{"formula": "monoclinic NaGeWO5", "sg": "C2/c", "xc": "r2SCAN+U", "largest sphere-integrated spin magnetic moment [μ_B]": 0.45, "stabilization energy of the best altermagnetic state over the best competing magnetic state [meV per magnetic atom]": -23}
{"formula": "Cs4Rb3AgF8", "sg": "C2/m", "xc": "DFT (r2SCAN)", "V/N [Å3/atom]": 23.5}
{"formula": "BiCr3(BO3)4", "sg": "R32", "xc": "r2SCAN+U", "me* (DOS) [m₀]": 4.4, "effective density of states in the conduction band at 300 K [per cm³]": 2.3e+20, "ΔE to next CB (same spin) [eV]": 0.02, "energy offset to the CBM of the other spin channel [eV]": 0.50, "hole effective mass mp* [m₀]": 1.6, "hole DOS effective mass [m₀]": 0.92}
{"formula": "cubic VCoIrGa", "sg": "F-43m", "xc": "DFT (r2SCAN)", "total magnetic moment per atom [μB/atom]": 0.50}
{"formula": "monoclinic PbZrO3", "sg": "Cm", "xc": "DFT (r2SCAN)", "electron effective mass m* parallel to the reciprocal axis a* [m₀]": 0.27, "effective electron mass in the b direction [m₀]": 0.48, "electron effective mass along [001] [m₀]": 0.49}
{"formula": "monoclinic Y3Zn7Ga4", "sg": "C2/m", "xc": "DFT (r2SCAN)", "nearest-neighbour Zn–Ga distance [angstrom]": 2.50, "nearest-neighbour Y–Ga distance [angstrom]": 3.04}
{"formula": "rhombohedral CsReCl6", "sg": "R-3", "xc": "r2SCAN+rVV10", "5d-projected local density of states at the Fermi level per eV per rhenium atom": 1.89, "3p-projected local density of states at the Fermi level per eV per chlorine atom": 0.31}
{"formula": "trigonal Ac3InGa5O14", "sg": "P321", "xc": "DFT (r2SCAN)", "mean In Bader volume [Å3]": 11.3, "mean Ga Bader volume [Å3]": 8.6, "mean Ac Bader volume [Å3]": 21.9, "mean O Bader volume [Å3]": 14.6}
{"formula": "tetragonal ordered ZnSe0.5S0.5", "sg": "P-4m2", "xc": "DFT (r2SCAN)", "splitting of the top two valence bands [eV]": 0.00}
{"formula": "tetragonal Y2Pd2In", "sg": "P4/mbm", "xc": "DFT (r2SCAN)", "interband part of Im ε(ω) at a photon energy of 3 eV": 11, "interband part of Im ε(ω) at a photon energy of 5 eV": 5.3}
{"formula": "ZrAgSn2", "sg": "P4/nmm", "xc": "DFT (r2SCAN)", "free-carrier plasma frequency [eV]": 4.07, "RMS Fermi velocity [×10⁵ m/s]": 5.39, "bulk resistivity × electron mean free path [×10⁻¹⁶ Ω m²]": 17.1, "lowest Drude plasma frequency [eV]": 3.39, "largest intraband plasma frequency [eV]": 4.37, "figure of merit ρλ along the optimal transport axis [×10⁻¹⁶ Ω m²]": 15.3}
{"formula": "Cs2MgSiS4", "sg": "Fddd", "xc": "r2SCAN+rVV10", "V/N [Å3/atom]": 30.6}